DFT results

| formula | symmetry | system | theory | remark | VBM depth below vacuum [eV] |
|---|---|---|---|---|---|
| SnAsSe3 | R-3, no. 148 | two-dimensional structure, 2 layers thick | rev-vdW-DF2 | - | 5.4 |
| (111)-oriented vacancy-ordered double perovskite cesium tin(IV) bromide surface | Fm-3m, no. 225 | 12.5 Å thick film | vdW-DF-cx | - | 6.0 |
| AgP2BiSe6 | R-3 | sheet, 2 layers | DFT (LDA) | - | 5.7 |
| In8Te4SeS3 | - | two-dimensional structure | PBE+D3(BJ) | doubtful | 4.9 |